First-principles data

an O vacancy near the interface of amorphous Al2O3 on amorphous SiO2, 2.1 Å into the amorphous Al2O3 from interface 1, at a site bonded to 3 Al | TASK (remark: one site in one model; shallow levels aren't counted; a lower structure may be missing) | stable charge with the Fermi level at the VBM of amorphous Al2O3 2 e | stable charge with the Fermi level at the CBM of amorphous Al2O3 0.00 e